crystal & symmetry & method & result \\
\hline
Sn$_2$Pb$_3$CdS$_6$ & Pm, monoclinic & PBEsol & average nearest-neighbor distance around Pb (CN = 6) 2.928 Å; average nearest-neighbor distance around Cd (CN = 6) 2.794 Å \\
PbSnSeTe & C2, monoclinic & r2SCAN & average nearest-neighbor distance around Pb (CN = 6) 3.193 Å; average nearest-neighbor distance around Sn (CN = 6) 3.168 Å \\
Sn4PbSeTe4 & Cm & r2SCAN & average nearest-neighbor distance around Pb (CN = 6) 3.224 Å; average nearest-neighbor distance around Sn (CN = 6) 3.191 Å \\
Pb$_2$SnO$_6$ & C2/m, monoclinic & r2SCAN & average nearest-neighbor distance around Pb (CN = 6) 2.183 Å; average nearest-neighbor distance around Sn (CN = 6) 2.079 Å \\
ordered SrPb$_2$Sb$_{1.5}$As$_{0.5}$ & Cm, monoclinic & r2SCAN & average nearest-neighbor distance around Pb (CN = 6) 3.365 Å \\
Sn$_2$PbZnS$_2$Se$_2$ & P2/m, monoclinic & r2SCAN & average nearest-neighbor distance around Pb (CN = 6) 2.969 Å; average nearest-neighbor distance around Zn (CN = 6) 2.827 Å \\
ordered PbS$_{0.75}$Se$_{0.25}$ & C2/m, monoclinic & PBEsol & average nearest-neighbor distance around Pb (CN = 6) 2.977 Å \\